{"compound": "thermal ALD of Ru on Ru(0001) from RuOF4, then HI, then H2", "system": "doses: 10 Pa for 2 s then 100 Pa for 10 s then 100 Pa for 10 s, with 5 s purges", "method": "a mean-field microkinetic model on rev-vdW-DF2 (worse than guessing on published processes)", "remark": "this model missed its lab check; depends on steps whose barriers are unknown; no growth of Ru; that may be false, as this functional puts deposition too far uphill", "net number of Ru atoms deposited per unit area per cycle at 200 °C [atoms/nm²]": 0.00, "net number of Ru atoms deposited per unit area per cycle at 300 °C [atoms/nm²]": 0.043}
{"compound": "InGaZnO4 in the amorphous phase", "system": "hydroxyl's H at interstitial H (charge -1; with two electrons trapped on metals)", "method": "HSE06 on r²SCAN geometries", "remark": "such values missed their lab check, which had only other elements; a learned potential made the glass; some sites may ionize in a larger cell; some sites aren't minima in HSE06; most sites include a lasting rearrangement of the glass; most sites are probably less stable than at charge +1", "²H quadrupole coupling e²qQ/h (C_Q), average magnitude over the 14 sites with the H-bearing O bonded to 1 In and 2 Zn [MHz]": 0.259}
{"compound": "clean W(110) surface", "system": "reaction CoCp(CO)2 → C7H4CoO2* + H* (by C-H scission; CoCp(CO)2 = dicarbonyl(cyclopentadienyl)cobalt), surface cell area 1.13 nm²", "method": "RPBE//r²SCAN+rVV10", "remark": "r2SCAN+rVV10 missed its lab check on barriers", "transition-state energy relative to the separated reactants [eV]": -1.32}
{"compound": "the Σ5 (310)[001] symmetric tilt grain boundary in CsCl-type RhAl", "method": "PBEsol", "remark": "not checked against measurements", "specific grain boundary energy [J/m2]": 1.473}
{"compound": "near-interface oxygen vacancy in a-SiO2/a-InGaZnO4, structural model 2", "system": "2.3 Å into the amorphous InGaZnO4 from interface 1, total charge +1, reaction: H in the O vacancy → the vacancy + H on a nearby anion", "method": "HISS", "remark": "one path at one site in one model; may include a change elsewhere in the stack; the products have a lower arrangement; the end differs between HSE06 and r2SCAN; not checked against measurements", "reverse activation energy [eV]": 2.16, "reaction energy [eV]": -0.44}
{"compound": "bare Cu(111)", "system": "reaction Hf(MeCp)2Me(OMe) → Hf(MeCp)2(OMe)* + Me* (Hf(MeCp)2Me(OMe) = methoxo(methyl)bis(methylcyclopentadienyl)hafnium) at a full inhibitor layer of 3-hexyne (bound by hexyne → C6H9* + ½ H2; 2.7 per nm²), 1.48 nm² cell", "method": "rev-vdW-DF2//r²SCAN+rVV10", "remark": "not checked against measurements; an unconfirmed saddle; the inhibitors move aside, over an unknown barrier", "transition-state energy relative to the separated reactants [eV]": 2.19, "activation barrier from the adsorbed state [eV]": 2.81, "TS energy on the inhibited surface relative to that on the uninhibited surface, each at its best site [eV]": 2.48}
{"compound": "glassy AlOF", "system": "top Al atom (originally bonded to 4 F and 2 O) carrying 2 Cl (the surface has 2 F fewer), surface: rebuilt, cell area: 1.39 nm²", "method": "r²SCAN+rVV10", "remark": "a state may be metastable; one site of one small amorphous model", "q_Bader(Al) [e]": 2.59, "Σq_Bader over the ligands [e]": -1.64, "Δz(Al), outward positive [Å]": -0.05, "shortest Al–surface bond length [Å]": 1.83, "Nb(Al–surface), remaining": 4}
{"compound": "rutile SnO2", "space_group": "#136", "system": "substitutional N on the O site, charge 0, spin 1/2, about C2v symmetry, nucleus: Sn with 6 O at 2.04 to 2.07 Å, 4.7 Å from the atom with the most spin", "method": "r²SCAN on HSE06 geometries", "remark": "the isotropic part lacks core polarization", "a_iso(¹¹⁹Sn) [MHz]": 30.2, "axial hyperfine parameter b(¹¹⁹Sn) in A∥ = a + 2b [MHz]": 0.70}
{"compound": "CH4 adsorbed on fluorinated monoclinic HfO2(-111), with 18.3 F per nm²", "system": "coverage 0.76 per nm², intact", "method": "RPA+rSE@PBEsol//r²SCAN+rVV10", "remark": "not checked against measurements; the surface is metastable, as it has a lower form", "ΔE_ads (negative means binding) [eV]": -0.17}
{"compound": "Si–N bond cleavage by OH⁻ at Si(OH)2-NH in the Si(OH)2NH(SiH2NH) ring (silicon nitride cluster model) in aqueous solution", "system": "microsolvated by 3 extra waters, 1 mol/L etchant, associative route", "method": "DLPNO-CCSD(T)/CBS//B3LYP-D4 plus ωB97M-V/SMD solvation", "remark": "this method missed its lab check", "reactant-complex free energy at 25 °C, referenced to the free reactants [kJ/mol]": -2.3, "G(TS1) − G(separated reactants) for Si–O formation at 25 °C [kJ/mol]": 45.4, "ΔG of the adduct intermediate with respect to the separate reactants at 25 °C [kJ/mol]": -5.9, "Gibbs free energy change from the separated reactants to the product complex at 25 °C [kJ/mol]": -107.7}
{"compound": "Pb-doped polar orthorhombic Hf0.5Zr0.5O2 (Pca2₁) with Pb on 3.12% of cation sites and charge-compensating vacancies on 1.56% of O sites", "system": "fully relaxed, one Zr16Hf15PbO63 SQS, uniform switching through the tetragonal P4_2/nmc structure", "method": "r²SCAN+rVV10", "remark": "this method missed its lab check; real films switch at far lower fields", "intrinsic Ec from the steepest slope of the path (forward) [MV/cm]": 12.4, "Ec,int from the path's maximum slope, backward direction [MV/cm]": 6.7}
{"compound": "[MoO2(C6H7O7)(OH)] in water", "system": "distorted octahedral, singlet, ligand bound by 1 alcohol O and 2 carboxyl O, protonated at carboxyl O ×3; ligand, in any protonation state: citrate", "method": "ωB97M-V/SMD//B3LYP-D4 with no outer waters", "IAO partial charge of Mo [e]": 1.86, "intrinsic atomic orbital charge on the citrate ligand [e]": -0.21, "OH ligand charge (IAO) [e]": -0.40, "mean IAO charge per oxido ligand [e]": -0.62, "q_IAO(most positive H) [e]": 0.447}